Simulation summary

Formula & Space group & System & Functional & Result & lab value \\
\hline
V3O & P21/m & - & r2SCAN & ρ 6.22 g/cm3; cohesive energy 5.26 eV per atom; electronic DOS g(E$_{F}$) 0.516 per eV per atom & - \\
Sc9Hf8Co15 & Fm-3m & - & r2SCAN & ρ 8.75 g/cm3; decomposition energy ΔE$_{d}$ (compound minus competing phases) 55 meV per atom; cohesive energy 5.25 eV per atom; electronic DOS g(E$_{F}$) 0.46 per eV per atom & - \\
Na2Ta7Nb2C9 & I4/mmm & - & r2SCAN & ρ 10.27 g/cm3; cohesive energy 7.51 eV per atom; electronic DOS g(E$_{F}$) 0.267 per eV per atom & - \\
Be9C3N2 & Immm & - & r2SCAN & ρ 2.42 g/cm3; decomposition energy ΔE$_{d}$ (compound minus competing phases) 56 meV per atom; cohesive energy 5.32 eV per atom & - \\
KMg$_{2}$RhSb$_{3}$O$_{12}$H & P-1 & - & r2SCAN & ρ 5.09 g/cm3; decomposition energy ΔE$_{d}$ (compound minus competing phases) 18 meV per atom; cohesive energy 4.50 eV per atom & - \\
MgS2O7 & P1 & - & r2SCAN & ρ 2.61 g/cm3; decomposition energy ΔE$_{d}$ (compound minus competing phases) 16 meV per atom; cohesive energy 4.53 eV per atom & - \\
Ba6SrPtSn8O24 & Amm2 & - & r2SCANh & ρ 7.25 g/cm3; decomposition energy ΔE$_{d}$ (compound minus competing phases) 52 meV per atom & - \\
aluminium oxide hydroxide & C2/m & - & PBEsol & ρ 3.29 g/cm3; decomposition energy ΔE$_{d}$ (compound minus competing phases) 54 meV per atom & AlO(OH) (diaspore, Pnma): density = 3.44 g/cm³ (298 K) \\
Sr$_{11}$As$_{6}$O$_{2}$ & P-4m2 & - & r2SCAN & ρ 4.29 g/cm3; decomposition energy ΔE$_{d}$ (compound minus competing phases) 45 meV per atom; cohesive energy 3.92 eV per atom & - \\
Al$_{9}$Ir$_{2}$Cs & P6/mmm & - & BEEF-vdW & ρ 5.25 g/cm3; electronic DOS g(E$_{F}$) 0.23 per eV per atom & - \\
Bi$_{2}$Ba$_{3}$O$_{8}$ & C2/c & NSP calculation & r2SCAN & ρ 6.86 g/cm3; cohesive energy 4.51 eV per atom & - \\
TlGa$_{3}$B$_{4}$O$_{12}$ & R32 & - & r2SCAN+rVV10 & ρ 5.69 g/cm3; cohesive energy 5.77 eV per atom & - \\